DFT results

formula	space group	system	theory	result
PdNO2F6	Cmmm, #65	at 1.5 gigapascals	rVV10	lowest optical phonon at the zone centre (negative if imaginary) -33.04 cm⁻¹
Cd2Hg3Te5	R3m, #160	under biaxial strain of -2% in the (0001) plane	SevenNet-l3i5 (machine-learned potential)	lowest optical phonon at the zone centre (negative if imaginary) 16.47 cm⁻¹
NaSbTe2	R3m, #160	-	PET-OMat-S (machine-learned potential)	lowest optical phonon at the zone centre (negative if imaginary) 70.01 cm⁻¹
Ta2Ti2GeSi	P4mm, #99	[110], [001] shear strain component = +0.75%	PET-OMAD-S (machine-learned potential)	lowest optical phonon at the zone centre (negative if imaginary) 72.62 cm⁻¹
In5As2Sb3	Imm2, #44	-	GGA-PBEsol	lowest optical phonon at the zone centre (negative if imaginary) 34.35 cm⁻¹
CsRbBr2	R-3m, #166	-	r²SCAN	lowest optical phonon at the zone centre (negative if imaginary) 53.95 cm⁻¹; mean electronic relative permittivity 2.433; long-wavelength refractive index (mean over directions) 1.560; birefringence (extraordinary less ordinary index) 0.003
HfRu2B2	I4/mmm, #139	at 4 gigapascals	r²SCAN	lowest optical phonon at the zone centre (negative if imaginary) 124.6 cm⁻¹
SrAg2Se2	P-3m1, #164	-	DFT-LDA	lowest optical phonon at the zone centre (negative if imaginary) 58.80 cm⁻¹
MgCN2 (magnesium cyanamide)	P6_3/mmc, #194	[1-100], [0001] shear strain component = +2.25%	GGA-PBEsol	lowest optical phonon at the zone centre (negative if imaginary) 33.71 cm⁻¹; mean electronic relative permittivity 3.422; long-wavelength refractive index (mean over directions) 1.850
MgLiCuSnS4	I-4	+1% biaxial strain in the (001) plane	r²SCAN	lowest optical phonon at the zone centre (negative if imaginary) 83.94 cm⁻¹
RbAgSb2S4	C2, #5	-	SG4	lowest optical phonon at the zone centre (negative if imaginary) -43.43 cm⁻¹
RbLiMg3O4	Cm, #8	-	HISS	lowest optical phonon at the zone centre (negative if imaginary) 102.6 cm⁻¹